DFT results

formula, symmetry, system, theory, remark, result
Ti17S18, C2, -, DFT-r2SCAN, -, energy of formation -1.61 eV per atom
HgIn4Te7, C2, -, r²SCAN+rVV10, -, density 6.05 g/cm³; energy above competing phases -1 meV/atom; cohesive energy 2.78 eV/atom
NaNb6Ge6Sb6, Amm2, -, r²SCAN+rVV10, -, density 7.63 g/cm³; energy above competing phases 44 meV/atom; cohesive energy 4.74 eV/atom; states at Fermi level 0.35 per eV per atom
ordered Cd0.5Zn0.5MnTe2, I-42m, -, r²SCAN+rVV10, -, largest atomic moment 4.33 μB; magnetisation 0.00 T; lead of parallel spins over the best other order -69 meV per magnetic atom
HgAg2SiTe3Se, Cm, -, r²SCAN+rVV10, -, theoretical band gap 0.51 eV
PdZn4O6, C2/m, -, DFT-HSE06, -, theoretical band gap 2.84 eV
InAl3O6, R3, -, r²SCANh, -, volume 9.3 Å³ per atom
(110) CuRuY2 surface, Fm-3m, -, DFT-r2SCAN, "on (110), C next to Ru and Y, H to Ru", barrier to splitting gaseous CH4 in r2SCAN 0.54 eV; barrier to splitting adsorbed CH4 in r2SCAN 0.69 eV; transition-state energy for splitting CH4 in r2SCAN 0.54 eV
ordered GeTe0.25Se0.75, Pmn2_1, -, G0W0 from r²SCAN, -, theoretical band gap by G0W0 0.83 eV
(100) Ga2BAs3 surface, Cmc2_1, -, DFT-r2SCAN, -, surface energy 0.69 J/m²
LaNiSi, P213, "(100) surface, no spin", DFT-r2SCAN, -, work function 3.40 eV
Ba2La2Cu5Au, P-3m1, -, DFT-r2SCAN, -, surface energy of the lowest termination of the easiest face 0.24 J/m²; work function of the lowest termination of the easiest face 2.52 eV